Simulation summary

Compound & Symmetry & Case & Theory & Remark & Result \\
\hline
Ba2ZnN2 & I4/mmm & neutral O interstitial, 25-atom cell & LDA & - & theoretical maximum bandgap in the neighbourhood of the Fermi energy 0.476 eV; theoretical occupied-unoccupied gap 0.000 eV \\
Ba3Sr & P-6m2 & (11-20) surface, 4.3 Å film & rev-vdW-DF2 & - & vacuum work function 2.49 eV \\
trigonal MoW$_{3}$SeTe$_{7}$ & P3m1 & point defect Se$_{\mathrm{W}}$[0] (site 1 of 3), supercell size: 36 atoms, reference: pure elements & PBEsol & doubtful: it includes the strain energy of another functional's geometry & ΔE$_{f}$ 2.59 eV \\
rhombohedral Au$_{6}$BaGe & R-3m & - & TM & doubtful: it includes the strain energy of another functional's geometry & ΔH$_{f}$ -0.17 eV/atom \\
AgFeZr2F11 & C2/m & Hf substituting for Zr, 1 in 4 & WC & doubtful: it includes the strain energy of another functional's geometry & ΔE$_{sub}$ -0.32 eV \\
tetragonal GaPdRuZr & I-4m2 & - & HSE12 & - & near-Fermi-level density of states (DOS, window half-width ≈ 0.4 eV) 0.219 states/eV per atom \\
orthorhombic IrCa$_{2}$O$_{4}$ & Cmmm & point defect V$_{\mathrm{O}}$[0] (4-fold site), supercell size: 28 atoms, reference: pure elements & r2SCAN & - & ΔE$_{f}$ 3.68 eV \\
monoclinic Al$_{7}$N$_{2}$As$_{5}$ & Cm & point defect Si$_{\mathrm{As}}$ (site 3 of 3), on 1 of 10 sublattice sites & r2SCAN & - & lattice parameter a 6.435 Å; b-axis lattice constant 26.57 Å; unit-cell parameter c 3.655 Å; average distance from the dopant site to its 4 nearest neighbors 2.429 Å; relative change in volume per atom -0.415 % \\